{"formula": "AlInWO6", "sg": "P312", "xc": "DFT (r2SCAN)", "calculated VBM–CBM gap [eV]": 2.7}
{"formula": "NaLa2TlTe4", "sg": "P2/m", "xc": "GW (G0W0 from PBE)", "calculated VBM–CBM gap [eV]": 1.6}
{"formula": "ZrTaRu", "sg": "I4mm", "xc": "PET-OMat-S (machine-learned potential)", "formation enthalpy [eV per atom]": -0.4}
{"formula": "Ga4NP2Sb", "sg": "Pmm2", "xc": "rev-vdW-DF2", "D(E) averaged from about 0.2 eV below to about 0.2 eV above EF [states/eV per atom]": 0.185}
{"formula": "BaSrCu", "sg": "I4mm", "xc": "PET-MAD-S 1.6 (machine-learned potential)", "bulk modulus B [GPa]": 19}
{"formula": "Ti2Te", "sg": "P6_3/mmc", "xc": "rev-vdW-DF2", "average volume per atom [Å^3/atom]": 20}
{"formula": "Ca2PF", "sg": "Pmmn", "case": "(001)-plane biaxial strain: +2%", "xc": "GW (G0W0 from HSE06)", "calculated min. direct gap [eV]": 2.763}
{"formula": "Rh2PtCu3", "sg": "Amm2", "xc": "PET-MAD-S 1.6 (machine-learned potential)", "lowest optical-branch frequency at the BZ center (negative for an imaginary mode) [1/cm]": 110.4}
{"formula": "Sr2TiGeO6", "sg": "Fm-3m", "xc": "DFT (PBEsol)", "lowest optical-branch frequency at the BZ center (negative for an imaginary mode) [1/cm]": 35.61, "mean electronic dielectric constant ε∞": 5.184, "average lattice thermal conductivity at room temperature [W m-1 K-1]": 7.768, "isotropic average of the lattice thermal conductivity tensor at room temperature in the absence of isotopic disorder [W m-1 K-1]": 7.816, "mean long-wavelength refractive index": 2.277, "optical anisotropy Δn (ne − no)": 0.000}
{"formula": "Ga4SiGeSe2", "sg": "I-4", "xc": "DFT (PBEsol)", "effective mass of electrons [mₑ]": 0.05}
{"formula": "InAlS2", "sg": "Cc", "case": "on the lattice of InAlSe2", "xc": "mTASK", "calculated VBM–CBM gap [eV]": 2.9}
{"formula": "α-KHF2", "sg": "I4/mcm", "xc": "PET-MAD-S 1.6 (machine-learned potential)", "formation enthalpy [eV per atom]": -2.4, "measured": "formation enthalpy -219.98 kcal/mol (298 K)"}
{"formula": "K2In2As2O", "sg": "C2/m", "xc": "DFT (PBEsol)", "formation enthalpy [eV per atom]": -0.7}
{"formula": "V2HfWS8", "sg": "Pmm2", "xc": "DFT-LDA", "remark": "doubtful: it includes the strain energy of another functional's geometry", "formation enthalpy [eV per atom]": -1.1}
{"formula": "FrScS2", "sg": "P6_3/mmc", "case": "lattice fixed to that of FrScSe2", "xc": "DFT (PBEsol)", "lowest optical-branch frequency at the BZ center (negative for an imaginary mode) [1/cm]": 28.59, "mean electronic dielectric constant ε∞": 6.053, "mean long-wavelength refractive index": 2.460, "optical anisotropy Δn (ne − no)": -0.169}
{"formula": "LaSbS2F2", "sg": "Pmn2_1", "case": "(001)-plane biaxial strain: +2.25%", "xc": "DFT (PBEsol)", "average volume per atom [Å^3/atom]": 19}
{"formula": "NiAuSn", "sg": "I4/mmm", "xc": "LDA (VWN)", "D(E) averaged from about 0.2 eV below to about 0.2 eV above EF [states/eV per atom]": 0.668}
{"formula": "SrMnRuAs2", "sg": "F222", "xc": "PBEsol+DMFT", "remark": "not the ground state", "largest screened d-shell local moment in the paramagnetic phase [Bohr magnetons]": 2.475, "largest instantaneous d-shell magnetic moment [Bohr magnetons]": 2.934}
{"formula": "SrYSi", "sg": "I4/mmm", "xc": "PET-OMAD-S (machine-learned potential)", "formation enthalpy [eV per atom]": -0.5}
{"formula": "CsRbAlGaS4", "sg": "C2", "xc": "rev-vdW-DF2", "remark": "doubtful: it includes the strain energy of another functional's geometry", "CsRbAl2S4–CsRbGa2S4 mixing energy (C2 endmembers as reference) [meV atom⁻¹]": 1.351}
{"formula": "ordered In0.2Ga0.6Al0.2Sb", "sg": "R3m", "xc": "PET-OMAD-S (machine-learned potential)", "elastic tensor component C44 [GPa]": 21.53, "Poisson's ratio from the Hill-averaged bulk and shear moduli": 0.276, "hardness (Vickers, empirical estimate) [GPa]": 3.720, "vL (polycrystal) [km s⁻¹]": 3.858, "polycrystalline transverse sound velocity [km s⁻¹]": 2.148, "elastic-constant Debye temperature TD [K]": 229.6}
{"formula": "CrB-type NbB", "sg": "Cmcm", "xc": "hybrid DFT (HSE06)", "remark": "doubtful: it includes the strain energy of another functional's geometry", "formation enthalpy [eV per atom]": -0.9}
{"formula": "SnHfO3", "sg": "R-3c", "xc": "DFT (PBEsol)", "mean electronic dielectric constant ε∞": 7.282, "mean long-wavelength refractive index": 2.699, "optical anisotropy Δn (ne − no)": 0.000}
{"formula": "ordered Al0.5Ga0.5P0.25As0.5Sb0.25", "sg": "P1", "xc": "r2SCANh", "calculated VBM–CBM gap [eV]": 1.7}
{"formula": "BaPd2Sn2", "sg": "C2/m", "case": "+2.4% uniaxial deformation along [100]", "xc": "MACE-MPA-0 (machine-learned potential)", "lowest optical-branch frequency at the BZ center (negative for an imaginary mode) [1/cm]": 54.59}
{"formula": "ordered Ba0.5Ca0.5IrGe3", "sg": "Amm2", "case": "under 9 GPa", "xc": "SG4", "average volume per atom [Å^3/atom]": 18}
{"formula": "Cu2CaSnSe3S", "sg": "Cm", "xc": "MS-PBEl", "remark": "doubtful: it includes the strain energy of another functional's geometry", "formation enthalpy [eV per atom]": -0.6}
{"formula": "SrPtGe3", "sg": "I4mm", "case": "+3.6% uniaxial deformation along [001]", "xc": "PET-MAD-S 1.6 (machine-learned potential)", "average volume per atom [Å^3/atom]": 21}
{"formula": "MoGeO2", "sg": "C2/m", "case": "(010)-plane biaxial strain: -1%", "xc": "TPSS", "Fermi velocity averaged over the Fermi surface [10⁵ m/s]": 6.253}
{"formula": "V2CrMoPt8", "sg": "Fmmm", "xc": "GAM", "remark": "not the ground state; doubtful", "magnetic moment [μB/atom]": 0.1}
{"formula": "In2Ga4As3Sb3", "sg": "P3m1", "xc": "DFT-LDA", "formation enthalpy [eV per atom]": -0.2}
{"formula": "Zr4SiC2Sb", "sg": "P-6m2", "xc": "DFT (PBEsol)", "D(E) averaged from about 0.2 eV below to about 0.2 eV above EF [states/eV per atom]": 0.437, "isotropic shear modulus μ (Hill approximation) [GPa]": 80.39, "Hill-averaged Young's modulus [GPa]": 205.4, "elastic tensor component C11 [GPa]": 227.3, "elastic tensor component C12 [GPa]": 108.1, "elastic tensor component C13 [GPa]": 114.4}